First-principles data

Within revPBE, GaAlNP (space group Pmm2) (remark: doubtful: it includes the strain energy of another functional's geometry) is found to have a formation energy of -0.47 eV/atom.
PdFe2Co (space group P3m1) was studied in DFT (PBEsol), where its formation energy equals 0.14 eV/atom.